Relaxed structures from a DFT study of Ga on Hf's site near the interface of amorphous HfO2 on amorphous InGa3Zn2O8

They can include metastable forms and reference structures, such as a clean host or a free molecule. Learned potentials proposed many of the starting structures, and made any amorphous part.

A periodic cell (Ga31Hf39In10O160Zn20, charge +1), relaxed in r2SCAN:
260
Lattice="11 0 0 0 11 0 0 0 25.96" pbc="T T T"
Ga 0.869 4.808 0.185
O 0.62 1.281 0.389
Ga 1.822 9.295 0.545
O 4.305 10.959 0.649
O 4.514 5.7 0.696
O 0.641 7.899 0.695
O 10.243 5.786 0.918
O 3.488 8.427 0.891
Zn 4.752 1.867 0.987
In 9.715 2.41 1.098
O 7.646 9.917 1.315
Zn 7.253 0.822 1.71
O 1.823 5.459 1.679
O 7.202 5.848 1.658
Zn 7.084 7.936 1.799
In 9.743 9.812 1.841
O 0.989 10.287 1.914
Ga 1.385 1.256 2.132
O 6.204 2.605 2.126
Zn 5.715 4.562 2.053
Ga 4.506 9.755 2.094
O 3.142 1.993 2.173
Ga 0.488 6.74 2.239
O 9.076 7.771 2.316
O 0.569 2.999 2.383
In 3.454 6.75 2.441
O 9.3 0.837 2.476
Ga 8.886 5.559 2.529
O 8.861 3.682 2.558
Zn 2.641 3.812 2.698
O 5.235 8.057 2.847
O 5.755 0.046 3
O 1.681 7.831 3.125
O 4.247 4.905 3.357
O 3.315 10.143 3.448
O 10.576 5.761 3.537
Zn 7.513 2.834 3.637
Zn 4.029 0.983 3.716
Ga 1.475 9.635 3.719
Ga 0.18 4.048 3.886
O 1.158 0.73 4.043
O 10.279 9.638 3.998
O 8.144 6.047 4.264
In 10.068 0.795 4.506
In 9.055 7.935 4.488
Ga 6.739 10.655 4.49
O 1.913 4.266 4.554
Ga 5.443 7.877 4.705
O 7.097 8.886 4.681
O 8.002 1 4.934
O 3.472 6.913 4.861
O 10.259 2.957 5.043
O 6.583 3.558 5.111
Ga 3.478 5.061 5.151
O 3.664 1.971 5.263
Ga 7.206 5.188 5.558
O 1.605 9.318 5.577
O 5.89 6.443 5.727
O 5.861 0.267 5.987
In 1.877 1.258 6.013
Ga 2.762 8.045 6.114
Zn 5.044 2.894 6.185
O 4.571 8.717 6.329
O 10.807 0.339 6.541
O 9.722 7.905 6.46
Zn 0.005 9.326 6.678
Ga 7.447 1.151 6.775
Ga 10.431 3.413 6.814
O 4.068 4.541 6.836
Ga 4.732 10.402 7.123
O 1.033 2.651 7.343
O 7.932 5.199 7.281
O 10.53 5.165 7.286
O 3.019 0.039 7.388
Zn 5.657 7.268 7.411
O 6.297 2.348 7.604
O 9.066 2.338 7.574
Ga 9.106 6.627 7.634
O 2.026 7.477 7.701
O 8.304 10.784 7.774
Ga 9.926 0.647 8.199
Zn 0.918 5.933 8.247
O 7.389 7.67 8.256
O 5.767 10.421 8.626
In 7.681 3.631 8.722
O 0.382 9.863 8.654
Ga 4.229 4.718 8.76
O 4.542 6.711 8.885
Ga 7.437 9.457 8.861
Ga 2.187 10.393 8.904
Zn 1.763 2.7 9.043
Zn 5.47 1.572 9.212
O 3.764 2.942 9.187
O 10.197 6.914 9.219
Ga 2.844 7.454 9.435
O 6.01 4.685 9.586
O 2.372 5.531 9.569
O 3.451 9.23 9.578
O 1.944 0.824 9.988
O 9.924 1.058 10.024
Ga 10.701 8.719 9.998
O 8.935 9.359 10.1
O 7.163 2.103 10.155
In 6.337 6.702 10.185
O 8.861 4.197 10.481
O 6.432 8.9 10.527
O 1.328 7.892 10.606
Ga 9.564 5.9 10.715
Ga 4.85 9.935 10.688
O 4.813 0.755 10.793
O 1.204 3.212 10.819
Ga 8.334 0.982 11.012
Zn 0.477 0.436 11.13
In 3.309 2.098 11.226
O 8.163 6.906 11.207
Ga 1.877 4.948 11.338
Zn 7.283 3.566 11.691
O 0.028 5.362 11.68
Ga 7.984 8.831 11.7
O 3.498 4.121 11.803
O 5.122 6.733 11.884
O 10.999 9.634 11.853
In 10.33 3.181 12.046
O 7.901 10.7 12.27
O 4.489 9.412 12.404
O 8.387 2.133 12.521
Ga 1.073 8.116 12.504
Ga 4.757 5.138 12.585
O 0.012 1.315 12.796
O 2.067 6.391 12.84
O 2.909 1.041 12.955
O 6.176 4.11 13.114
Zn 5.686 8.122 13.201
O 10.556 7.443 13.42
O 7.587 8.296 13.411
Zn 10.194 10.485 13.441
O 9.422 4.5 13.542
O 1.03 3.622 13.601
Zn 3.426 10.261 13.65
Hf 0.21 5.533 13.867
O 2.03 8.742 14.05
Hf 7.487 0.919 14.105
Hf 1.56 1.78 14.17
O 4.275 5.407 14.405
Zn 8.907 7.447 14.527
Hf 3.1 7.065 14.699
O 5.814 2.004 14.78
O 8.912 10.817 14.917
O 0.472 10.943 14.897
O 4.856 8.076 14.987
O 8.531 2.299 15.229
Hf 5.417 3.926 15.153
O 6.097 10.626 15.24
Ga 8.835 4.252 15.273
O 1.641 5.768 15.35
O 3.398 2.693 15.475
O 3.105 10.808 15.502
O 10.018 5.875 15.608
O 7.19 4.869 15.89
O 0.837 2.002 16.062
Hf 4.668 0.925 16.153
Hf 9.977 1.137 16.192
O 7.84 7.836 16.151
Hf 1.354 9.654 16.202
Hf 6.139 8.949 16.369
O 2.552 7.821 16.587
O 10.874 8.139 16.568
O 9.945 3.554 16.763
Hf 0.666 6.328 17.013
O 0.235 4.145 17.063
O 5.18 4.083 17.148
Hf 2.156 3.083 17.152
O 10.385 10.447 17.353
O 6.043 1.291 17.638
O 5.357 7.302 17.571
Hf 9.107 8.529 17.645
Hf 6.622 5.818 17.742
O 4.911 9.86 17.797
O 3.58 1.807 17.891
O 7.558 9.794 17.885
O 2.179 10.131 17.922
O 2.191 4.958 18.001
O 9.39 1.607 18.097
Hf 3.551 8.254 18.414
O 8.255 6.798 18.58
O 1.176 2.037 18.677
Hf 5.325 2.885 18.841
O 10.75 5.782 18.817
Hf 10.322 3.341 18.904
O 1.549 7.618 18.977
Hf 6.431 0.013 19.258
Hf 10.01 0.112 19.33
Hf 2.684 0.553 19.355
O 6.011 4.915 19.373
O 10.061 8.835 19.43
O 3.743 6.593 19.688
O 8.774 4.297 19.772
O 6.935 2.169 19.856
Hf 1.717 5.702 19.888
O 4.673 0.945 20.015
O 3.259 9.489 20.104
O 0.824 10.832 20.202
Hf 9.405 6.216 20.315
O 8.258 10.848 20.264
O 4.171 3.445 20.405
O 0.656 3.961 20.41
O 9.96 1.932 20.503
Hf 0.912 8.805 20.564
O 6.133 9.636 20.89
Hf 4.674 5.339 21.116
O 2.423 1.6 21.183
O 0.287 6.811 21.206
Hf 7.75 3.266 21.346
O 8.196 7.539 21.318
Hf 0.61 2.237 21.576
O 2.596 5.566 21.709
Hf 8.1 9.507 21.812
O 6.576 4.835 21.882
Hf 4.375 9.025 21.852
O 10.286 9.497 21.9
Hf 4.266 2.009 22.021
O 5.305 7.131 22.009
O 2.265 8.395 22.121
O 9.05 5.208 22.154
O 6.277 2.141 22.499
O 4.26 10.936 22.516
O 4.223 3.966 22.877
Hf 7.196 6.558 22.86
O 8.731 2.674 23.029
Hf 1.622 6.714 23.067
O 0.451 0.877 23.242
O 0.495 3.418 23.167
O 7.209 8.584 23.466
O 8.664 10.645 23.495
Hf 10.655 10.114 23.754
Hf 9.644 4.317 23.904
O 0.27 8.151 23.909
O 3.19 1.681 24.029
O 4.292 8.881 23.997
Hf 7.117 2.124 24.419
O 5.826 5.898 24.436
O 3.114 6.332 24.362
O 0.316 5.735 24.481
O 8.605 6.324 24.48
Hf 3.926 10.819 24.553
O 6.077 0.237 24.661
Hf 1.284 2.133 24.686
Hf 4.145 4.428 24.778
O 1.924 10.24 24.945
O 8.039 3.835 25.119
Hf 7.485 9.885 25.146
Hf 4.653 7.407 25.335
O 5.415 2.949 25.382
Hf 10.182 7.303 25.372
O 10.681 3.444 25.536
O 2.336 3.785 25.478
O 9.592 9.329 25.532
Zn 7.237 5.446 25.765
O 8.215 1.184 25.887
O 6.352 8.27 25.925

A periodic cell (Ga31Hf39In10O160Zn20, charge +1), relaxed in r2SCAN:
260
Lattice="11 0 0 0 11 0 0 0 25.96" pbc="T T T"
Ga 0.894 4.796 0.199
O 0.653 1.289 0.368
Ga 1.834 9.309 0.547
O 4.298 10.958 0.649
O 4.538 5.694 0.709
O 0.612 7.955 0.761
O 10.281 5.788 0.942
O 3.488 8.425 0.893
Zn 4.769 1.86 0.994
In 9.733 2.418 1.085
O 7.689 9.923 1.312
Zn 7.281 0.821 1.712
O 1.848 5.464 1.686
O 7.197 5.843 1.696
Zn 7.094 7.94 1.794
In 9.779 9.8 1.831
O 1.024 10.312 1.924
Ga 1.4 1.262 2.123
O 6.225 2.601 2.131
Zn 5.72 4.554 2.078
Ga 4.509 9.752 2.091
O 3.157 1.994 2.178
Ga 0.512 6.737 2.26
O 9.066 7.762 2.327
O 0.584 3.005 2.368
In 3.47 6.748 2.448
O 9.329 0.84 2.463
Ga 8.901 5.577 2.535
O 8.892 3.692 2.558
Zn 2.648 3.807 2.706
O 5.236 8.057 2.854
O 5.765 0.041 2.981
O 1.704 7.834 3.141
O 4.244 4.899 3.373
O 3.337 10.139 3.466
Zn 7.542 2.84 3.634
O 10.591 5.767 3.556
Zn 4.036 0.98 3.718
Ga 1.496 9.641 3.728
Ga 0.166 4.04 3.875
O 10.285 9.634 3.991
O 1.164 0.74 4.053
O 8.165 6.043 4.284
In 10.069 0.785 4.5
In 9.048 7.942 4.494
Ga 6.734 10.652 4.479
O 1.9 4.235 4.562
Ga 5.43 7.888 4.713
O 7.089 8.886 4.691
O 7.997 0.995 4.925
O 3.452 6.899 4.877
O 10.243 2.948 5.033
O 6.591 3.556 5.102
Ga 3.451 5.053 5.156
O 3.666 1.975 5.26
Ga 7.192 5.194 5.549
O 1.595 9.312 5.585
O 5.877 6.446 5.721
O 5.843 0.26 5.972
In 1.866 1.305 6.013
Ga 2.731 8.022 6.126
Zn 5.038 2.914 6.165
O 4.541 8.712 6.335
O 10.79 0.341 6.546
O 9.697 7.917 6.474
Zn 10.993 9.328 6.674
Ga 7.423 1.156 6.759
Ga 10.394 3.413 6.802
O 4.051 4.542 6.838
Ga 4.688 10.412 7.098
O 1.003 2.676 7.344
O 7.892 5.206 7.282
O 10.483 5.166 7.278
O 2.985 0.065 7.392
Zn 5.603 7.241 7.413
O 6.265 2.348 7.588
O 9.035 2.332 7.566
Ga 9.074 6.627 7.633
O 1.973 7.452 7.703
O 8.267 10.781 7.761
Ga 9.894 0.633 8.196
O 7.349 7.664 8.241
Zn 0.87 5.902 8.263
O 5.715 10.427 8.611
In 7.647 3.638 8.697
O 0.34 9.859 8.66
Ga 4.17 4.706 8.765
Ga 7.393 9.454 8.823
O 4.478 6.69 8.886
Ga 2.137 10.412 8.899
Zn 1.665 2.734 9.074
Zn 5.408 1.587 9.185
O 3.688 2.936 9.175
O 10.143 6.903 9.237
Ga 2.776 7.435 9.444
O 5.958 4.67 9.582
O 2.28 5.526 9.612
O 3.38 9.218 9.554
O 1.873 0.834 9.998
O 9.88 1.033 10.023
Ga 10.663 8.711 9.997
O 7.118 2.103 10.114
O 8.902 9.374 10.092
In 6.297 6.687 10.174
O 8.786 4.219 10.479
O 6.374 8.883 10.467
O 1.258 7.872 10.626
Ga 4.805 9.936 10.617
Ga 9.495 5.909 10.739
O 4.749 0.754 10.76
O 1.033 3.231 10.818
Ga 8.295 1.017 10.998
Zn 0.415 0.496 11.171
In 3.248 2.074 11.214
O 8.104 6.937 11.228
Ga 1.741 4.924 11.403
Zn 7.195 3.527 11.598
Ga 7.898 8.896 11.64
O 3.391 4.088 11.753
O 10.878 5.372 11.824
O 5.045 6.707 11.853
O 0 9.621 11.909
In 10.226 3.229 12.174
O 7.69 10.767 12.197
O 4.43 9.4 12.329
O 8.373 2.161 12.519
Ga 4.674 5.087 12.497
Ga 1.036 8.057 12.533
O 2.011 6.371 12.838
O 10.986 1.341 12.88
O 2.802 1.048 12.964
O 6.071 4.029 12.98
Zn 5.612 8.11 13.138
O 7.479 8.426 13.344
O 1.096 3.708 13.512
Zn 10.406 10.493 13.511
O 10.562 7.418 13.601
Zn 3.428 10.306 13.573
O 9.41 4.467 13.89
O 2.064 8.721 14.04
Hf 7.477 0.794 14.087
Hf 0.167 5.482 14.066
Hf 1.567 1.933 14.226
O 4.194 5.299 14.329
Zn 8.864 7.719 14.387
Hf 3.163 7.015 14.631
O 5.819 1.973 14.716
O 8.999 10.701 14.795
O 4.925 7.983 14.95
O 0.625 0.018 15.091
Hf 5.491 3.953 15.054
O 8.54 2.148 15.323
O 6.208 10.58 15.291
O 1.707 5.843 15.395
O 3.202 2.482 15.479
O 3.36 10.614 15.498
Ga 8.704 4.032 15.588
O 7.064 5.03 15.576
O 0.56 2.336 16.043
O 10.18 5.973 16.005
Hf 4.758 0.915 16.13
O 8.025 7.875 16.087
Hf 1.639 9.57 16.129
Hf 9.996 0.975 16.16
O 10.682 4.564 16.171
Hf 6.205 8.807 16.398
O 2.75 7.749 16.603
O 0.065 8.242 16.652
O 5.264 3.798 17.046
Hf 0.901 6.437 17.14
Hf 2.116 2.891 17.239
O 8.49 4.223 17.492
O 5.517 7.142 17.524
O 10.076 10.441 17.514
O 6.088 1.145 17.643
Hf 6.895 5.573 17.742
Hf 9.177 8.486 17.7
O 3.617 1.703 17.895
O 9.591 1.865 17.936
O 7.508 9.601 17.924
O 4.972 9.686 17.882
O 2.169 10.116 17.904
O 2.113 4.747 17.98
Hf 3.757 8.05 18.427
O 1.163 1.789 18.645
O 8.27 6.806 18.614
Hf 5.378 2.769 18.831
Hf 10.016 3.678 18.809
O 10.788 5.67 18.751
O 1.696 7.464 18.946
Hf 6.474 10.872 19.241
Hf 10.117 0.421 19.292
Hf 2.73 0.44 19.376
O 6.104 4.715 19.353
O 10.191 8.351 19.494
O 3.855 6.38 19.636
O 7.009 2.029 19.832
Hf 1.803 5.563 19.938
O 4.701 0.875 20.019
O 8.807 4.484 20.096
O 3.304 9.361 20.087
O 8.425 10.739 20.122
O 0.808 10.738 20.19
O 0.703 3.903 20.312
O 4.211 3.38 20.4
Hf 9.487 6.449 20.366
O 9.848 2.1 20.486
Hf 0.988 8.728 20.523
O 6.193 9.678 20.954
Hf 4.787 5.252 21.139
O 2.398 1.578 21.161
O 0.441 6.72 21.206
Hf 7.728 3.164 21.319
O 8.121 7.615 21.289
Hf 0.588 2.297 21.528
O 2.692 5.524 21.734
Hf 8.156 9.555 21.817
O 6.683 4.819 21.925
Hf 4.411 8.982 21.876
O 10.328 9.41 21.909
Hf 4.258 1.958 22.007
O 5.342 7.11 21.98
O 2.309 8.365 22.132
O 9.171 5.558 22.348
O 6.286 2.091 22.493
O 4.247 10.906 22.511
O 4.29 3.922 22.878
Hf 7.28 6.582 22.896
O 8.747 2.744 23.006
O 0.51 3.455 23.125
Hf 1.66 6.687 23.076
O 0.452 0.896 23.214
O 7.279 8.608 23.486
O 8.721 10.686 23.482
Hf 10.713 10.102 23.736
Hf 9.66 4.37 23.907
O 0.336 8.134 23.932
O 3.201 1.665 24.018
O 4.32 8.867 24.003
Hf 7.129 2.145 24.421
O 5.842 5.905 24.439
O 3.145 6.315 24.376
O 0.349 5.739 24.513
O 8.573 6.395 24.636
Hf 3.943 10.809 24.552
O 6.095 0.24 24.663
Hf 1.291 2.138 24.656
Hf 4.172 4.425 24.771
O 1.933 10.23 24.931
O 8.052 3.856 25.113
Hf 7.526 9.903 25.143
O 5.436 2.944 25.391
Hf 10.219 7.311 25.389
Hf 4.679 7.398 25.351
O 10.701 3.449 25.521
O 2.359 3.782 25.463
O 9.635 9.354 25.514
Zn 7.231 5.442 25.803
O 8.226 1.203 25.88
O 6.349 8.309 25.938

A periodic cell (Ga31Hf39In10O160Zn20, charge +1), relaxed in r2SCAN:
260
Lattice="11 0 0 0 11 0 0 0 25.96" pbc="T T T"
Ga 0.922 4.823 0.172
O 0.671 1.303 0.363
Ga 1.853 9.331 0.542
O 4.327 10.968 0.645
O 4.563 5.713 0.7
O 0.619 7.988 0.769
O 10.304 5.814 0.924
O 3.505 8.44 0.887
Zn 4.791 1.873 0.983
In 9.765 2.426 1.087
O 7.709 9.936 1.305
Zn 7.305 0.833 1.712
O 1.866 5.476 1.671
O 7.216 5.854 1.69
Zn 7.108 7.953 1.793
In 9.795 9.802 1.833
O 1.043 10.326 1.926
Ga 1.418 1.267 2.121
O 6.24 2.61 2.131
Zn 5.735 4.564 2.057
Ga 4.526 9.764 2.091
O 3.175 2.001 2.172
Ga 0.531 6.746 2.252
O 9.069 7.767 2.34
O 0.602 3.004 2.377
In 3.489 6.754 2.437
O 9.346 0.846 2.469
Ga 8.916 5.591 2.533
O 8.912 3.705 2.552
Zn 2.656 3.816 2.695
O 5.248 8.064 2.853
O 5.785 0.048 2.987
O 1.726 7.838 3.139
O 4.26 4.902 3.363
O 10.609 5.772 3.545
O 3.353 10.15 3.466
Zn 7.557 2.863 3.628
Zn 4.059 0.994 3.709
Ga 1.513 9.644 3.728
Ga 0.175 4.043 3.878
O 10.297 9.633 3.996
O 1.174 0.739 4.057
O 8.184 6.033 4.294
In 10.079 0.784 4.507
In 9.052 7.942 4.503
Ga 6.744 10.651 4.49
O 1.913 4.239 4.554
Ga 5.436 7.885 4.715
O 7.094 8.883 4.697
O 8.013 0.979 4.948
O 3.468 6.896 4.879
O 10.242 2.952 5.033
O 6.612 3.547 5.114
Ga 3.469 5.047 5.149
O 3.687 1.973 5.262
Ga 7.205 5.19 5.559
O 1.598 9.308 5.587
O 5.892 6.446 5.726
O 5.858 0.245 5.993
In 1.883 1.297 6.001
Ga 2.734 8.015 6.124
Zn 5.06 2.902 6.174
O 4.543 8.706 6.34
O 9.689 7.91 6.489
O 10.794 0.338 6.564
Zn 10.989 9.325 6.673
Ga 7.44 1.136 6.779
Ga 10.397 3.403 6.805
O 4.067 4.534 6.836
Ga 4.695 10.4 7.111
O 1.028 2.688 7.31
O 7.883 5.196 7.302
O 10.478 5.157 7.283
O 2.989 0.057 7.39
Zn 5.606 7.243 7.416
O 6.274 2.324 7.607
O 9.049 2.323 7.59
Ga 9.067 6.614 7.644
O 1.965 7.45 7.699
O 8.27 10.774 7.808
Ga 9.904 0.619 8.228
Zn 0.871 5.893 8.254
O 7.339 7.658 8.275
O 5.706 10.401 8.638
In 7.638 3.614 8.718
O 0.312 9.852 8.68
Ga 4.189 4.706 8.759
O 4.477 6.687 8.887
Ga 7.388 9.445 8.874
Ga 2.123 10.398 8.884
Zn 1.726 2.708 9.023
Zn 5.422 1.555 9.21
O 3.719 2.934 9.189
O 10.113 6.883 9.257
Ga 2.762 7.43 9.446
O 5.958 4.658 9.595
O 2.282 5.529 9.606
O 3.363 9.209 9.551
O 1.865 0.826 9.977
Ga 10.632 8.684 10.015
O 9.896 1.047 10.064
O 7.12 2.065 10.148
O 8.873 9.369 10.145
In 6.295 6.681 10.177
O 8.756 4.194 10.489
O 6.366 8.875 10.526
O 1.234 7.845 10.627
Ga 4.783 9.915 10.63
O 1.066 3.265 10.735
O 4.737 0.734 10.783
Ga 9.468 5.887 10.761
Ga 8.297 0.978 11.032
Zn 0.464 0.355 11.177
In 3.247 2.078 11.219
O 8.088 6.916 11.268
Ga 1.721 4.967 11.39
Zn 7.153 3.492 11.666
Ga 7.891 8.867 11.727
O 3.315 4.07 11.822
In 10.298 3.09 11.912
O 10.808 5.286 11.854
O 5.074 6.63 11.864
O 10.928 9.552 11.912
O 4.367 9.346 12.325
O 7.705 10.751 12.266
O 8.412 2.19 12.527
Ga 4.683 5.016 12.521
Ga 0.946 7.996 12.554
O 10.941 1.236 12.807
O 1.964 6.338 12.814
O 2.702 1.021 12.903
O 5.925 3.801 13.045
Zn 5.577 8.08 13.12
O 7.463 8.32 13.426
O 0.718 3.597 13.548
Zn 3.33 10.294 13.514
Zn 10.276 10.421 13.514
O 10.495 7.362 13.593
O 1.995 8.707 14.032
Hf 7.455 0.875 14.114
O 8.99 5.024 14.127
Hf 0.044 5.446 14.123
Hf 1.469 1.863 14.221
O 4.162 5.323 14.3
Zn 8.581 7.024 14.268
Hf 3.105 7.004 14.595
O 8.939 10.79 14.842
O 5.745 1.844 14.89
O 4.889 7.943 14.937
O 0.53 0.001 15.05
O 3.074 2.742 15.229
Hf 5.048 3.737 15.166
O 6.268 10.45 15.213
O 8.536 2.253 15.302
O 1.667 5.818 15.358
O 3.197 10.718 15.414
Ga 8.438 4.097 15.652
O 6.651 4.778 15.872
O 0.652 2.262 16.109
O 10.221 5.96 16.13
Hf 1.565 9.581 16.115
Hf 9.986 1.044 16.161
O 10.661 4.532 16.215
O 7.989 7.604 16.165
Hf 4.846 0.528 16.253
Hf 6.266 8.69 16.293
O 2.709 7.753 16.566
O 0.037 8.245 16.655
O 4.509 3.681 17.126
Hf 0.942 6.445 17.138
Hf 2.318 2.947 17.175
O 8.499 4.345 17.517
O 10.098 10.488 17.498
O 5.497 7.241 17.594
O 4.924 9.792 17.555
O 6.181 1.213 17.654
Hf 9.19 8.492 17.687
O 3.597 1.473 17.777
Hf 6.942 5.727 17.779
O 9.601 1.929 17.934
O 7.504 9.611 17.87
O 2.177 10.028 17.916
O 2.054 4.772 17.998
Hf 3.724 8.139 18.382
O 1.248 1.857 18.676
O 8.291 6.886 18.713
Hf 5.326 2.761 18.801
Hf 10.094 3.746 18.756
O 10.808 5.748 18.781
O 1.711 7.509 18.954
O 6.067 4.705 19.212
Hf 10.178 0.482 19.269
Hf 6.593 10.966 19.254
Hf 2.728 0.457 19.353
O 10.2 8.405 19.485
O 3.852 6.423 19.61
O 7.038 2.064 19.84
Hf 1.819 5.609 19.933
O 4.741 0.927 19.972
O 3.445 9.411 20.038
O 8.855 4.503 20.066
O 8.492 10.78 20.11
O 0.837 10.764 20.187
O 0.713 3.962 20.335
O 4.209 3.403 20.382
Hf 9.52 6.456 20.39
O 9.889 2.128 20.487
Hf 0.967 8.756 20.513
O 6.253 9.729 20.917
Hf 4.785 5.29 21.092
O 2.444 1.579 21.174
O 0.458 6.765 21.229
Hf 7.785 3.193 21.302
O 8.174 7.644 21.322
Hf 0.638 2.329 21.505
O 2.722 5.56 21.731
O 6.698 4.861 21.832
Hf 4.465 9.016 21.849
Hf 8.193 9.583 21.818
O 10.359 9.435 21.917
Hf 4.294 1.987 22.002
O 5.37 7.137 21.95
O 2.359 8.407 22.079
O 9.168 5.543 22.343
O 6.322 2.129 22.491
O 4.313 10.934 22.503
O 4.32 3.949 22.859
Hf 7.287 6.599 22.882
O 8.779 2.752 23.005
O 0.54 3.464 23.125
Hf 1.707 6.742 23.065
O 0.483 0.916 23.206
O 7.269 8.645 23.465
O 8.747 10.707 23.484
Hf 10.745 10.134 23.742
Hf 9.695 4.374 23.896
O 0.395 8.176 23.938
O 3.236 1.685 24.011
O 4.337 8.885 23.991
Hf 7.16 2.169 24.414
O 5.863 5.925 24.42
O 3.171 6.336 24.374
O 0.379 5.766 24.486
Hf 3.979 10.829 24.542
Hf 1.321 2.151 24.649
O 8.591 6.451 24.62
O 6.126 0.263 24.666
Hf 4.2 4.443 24.753
O 1.962 10.264 24.933
O 8.07 3.895 25.087
Hf 7.548 9.915 25.135
Hf 4.699 7.42 25.344
O 5.461 2.967 25.387
O 2.386 3.801 25.449
Hf 10.252 7.33 25.37
O 10.729 3.47 25.522
O 9.656 9.37 25.507
Zn 7.264 5.483 25.79
O 8.254 1.237 25.885
O 6.376 8.318 25.931
